r²SCAN predicts that La₅Pd₂Sb (lanthanum palladium antimonide) in I4/mcm, tetragonal has an elastic shear modulus of 12 GPa and a Young's modulus of 33 GPa.